First-principles data

At the rev-vdW-DF2//r2SCAN+rVV10 level, the reaction NH2(g) + H* → NH3(g) (abstraction by a radical) at a surface In atom on H-precovered InN(0001) (0.75 ML H coverage, 1.30 nm² surface cell) (remark: not checked against measurements; its electronic state is in doubt) shows a reaction energy ΔE, separated reactants → separated products of -2.53 eV, a reaction energy from separated reactants to adsorbed products, before desorption of -3.85 eV and a desorption energy of the gas-phase product of 1.32 eV.